DFT results

According to vdW-DF3-opt1, MgGe2HgTe4 (P2/m) (on the lattice of MgSn2HgTe4) has a near-Fermi-level density of states (DOS, window half-width ≈ 0.2 eV) of 0.281 states/eV per atom.
According to r2SCAN meta-GGA, Mg2Al2O5 (Ima2) (remark: doubtful) has a directional harmonic mean hole mass ⟨1/mh*⟩⁻¹ of 1.340 mₑ.
At the DFT (PBEsol) level, YPd (Cmcm) (remark: without LO-TO splitting) shows a highest phonon wavenumber at q = 0 (without LO–TO splitting) of 172 1/cm.
According to DSH, NaZn2AlS4 (I-42m) has a calculated minimum direct band gap of 4.465 eV.
At the DFT-LDA level, B1 CdO (-2.4% [001] uniaxial strain, lateral dimensions fixed) shows a near-Fermi-level density of states (DOS, window half-width ≈ 0.2 eV) of 0.155 states/eV per atom, a Fermi velocity averaged over the Fermi surface of 2.331 10⁵ m/s, a ΔE vs. the undeformed cell of 6.471 meV per atom and an axial stress under uniaxial loading (tensile positive) of -7.187 GPa.
According to r2SCAN meta-GGA, La8SeO3 (Cm) has a near-Fermi-level density of states (DOS, window half-width ≈ 0.4 eV) of 1.032 states/eV per atom and an enthalpy of mixing ΔH_mix from the P63mc end members La2O and La2Se of 50.56 meV per atom.
At the RPA@PBEsol level, MnFeCoSi (F-43m) (remark: doubtful: it includes the strain energy of another functional's geometry) shows a formation energy per atom of -0.3 eV per atom.
At the PET-OMat-S (machine-learned potential) level, TiReB2 (Amm2, #38) shows a Voigt–Reuss–Hill shear modulus of 183.4 GPa, an E_Hill of 449.2 GPa, a VRH Poisson's ratio of 0.225, a longitudinal sound velocity vl (polycrystalline) of 6.995 km/s, an isotropic aggregate VS of 4.169 km/s and a Debye temperature ΘD from the average sound velocity of 636.5 K.
At the LAK level, Ru3ZrC (Pm-3m, #221) shows a volume per atom of 14 Å³ per atom.
At the DFT-LDA level, WVSe3Te (P3m1, #156) (with the lattice vectors of NbWSe3Te) shows a near-Fermi-level density of states (DOS, window half-width ≈ 0.2 eV) of 0.394 states/eV per atom, a spin polarization near EF of -3.50 % and a max. atomic spin moment ms of 0.623 μ_B.
At the PET-OMAD-S (machine-learned potential) level, SrCa2As2 (P-3m1) shows a bulk modulus B0 of 38 GPa.
At the DFT (PBEsol) level, PtRuMoTa (Pmmm, #47) (remark: without LO-TO splitting) shows a highest phonon wavenumber at q = 0 (without LO–TO splitting) of 225 1/cm.